Computed values

Au2 Bi1 Pm1 in Fm-3m was studied in r²SCAN (remark: 4f moments left out), where its magnetization M equals 0.00 μB per atom.
Mg2Zr5Pt in I4/mcm was studied in r²SCAN (remark: the magnetic order is undecided), where its magnetization M equals 0.00 μB per atom.
Ge4 Pt4 Y3 in Immm was studied in r²SCAN, where its magnetization M equals 0.00 μB per atom.
Rh1 Sb3 Ti5 in P63/mcm was studied in r²SCAN, where its magnetization M equals 0.00 μB per atom.
rubidium ozonide (RbO3) in Amm2 was studied in r²SCAN, where its magnetization M equals 0.00 μB per atom.
Br1 Cu1 Y2 in R-3m was studied in r²SCAN, where its magnetization M equals 0.00 μB per atom.
Hf2 N4 Zr1 in R-3m was studied in PBE, where its magnetization M equals 0.00 μB per atom.
Cs2LiGdCl6 double perovskite was studied in PBE, where its magnetization M equals 0.70 μB per atom.
Cs2 Hg1 Sn1 in Cmcm was studied in HSE06, where its magnetization M equals 0.00 μB per atom.
Within r2SCAN+U, F6 Fe1 Pd1 Rb1 in P42/mmc is found to have a magnetization M of 0.00 μB per atom.
Within r2SCAN+D4, F2 Hg4 Se1 in Fmm2 is found to have a magnetization M of 0.00 μB per atom.
Ca1 Pt1 in Cmcm was studied in r²SCAN, where its magnetization M equals 0.00 μB per atom.
Within PBEsol, Na2 O4 Ra1 Si1 in I-42m is found to have a magnetization M of 0.00 μB per atom.
Within r2SCAN+rVV10, Br3 I3 La1 Na3 in R3 is found to have a magnetization M of 0.00 μB per atom.
Within HSE06, As1 Li1 Na2 S4 in I-42m is found to have a magnetization M of 0.00 μB per atom.
Within HSEsol, Cd1 Ge1 Na2 Se4 in I-4 is found to have a magnetization M of 0.00 μB per atom.